Calculated properties

| Formula | Symmetry | Case | Method | Remark | Valence band maximum below the vacuum level [eV] |
|---|---|---|---|---|---|
| beta-RbCrCl3 | C2/m | (100) surface, 12.0 Å film | r²SCAN+rVV10 | not the ground state | 3.75 |